Computed values

When a SrO/BaO superlattice (rock salt, (110) orientation) (1/1 cation-layer stacking, stress-free) is calculated with DFT (PBEsol) (remark: not checked against measurements), the energy relative to 0.5 rock-salt SrO + 0.5 rock-salt BaO is 90.6 meV per formula unit.